Crystal, Space group, Case, Theory, Result
MgCd₂Se₂Te (112̄0), "P3m1, #156", 6.6 Å film, DFT-HSE06, ionization potential 6.11 eV
Mg₄In₃, "P6₃/m, #176", "Ag dopant on a Mg site (Ag_Mg) (next to 9 In and 3 Mg), 1 in 16", DFT-r2SCAN, electronic density of states near the Fermi level (within about 0.4 eV) 0.370 states/eV per atom
K2H6CoP2O8, C2/m, "neutral H vacancy (next to 1 O), 38-atom cell", BLYP, calculated ε(lowest unoccupied) − ε(highest occupied) 0.032 eV
La₂Ir₃CuAl₄, "C222, #21", "Ga dopant on an Al site (Ga_Al) (site 2 of 3), 1 in 12", DFT-PBEsol, unit cell dimension a 5.718 Å; b lattice parameter 6.254 Å; cell parameter along the c axis 10.32 Å; average distance from the impurity site to the 4 nearest atoms 2.546 Å; change in cell volume per atom -0.067 %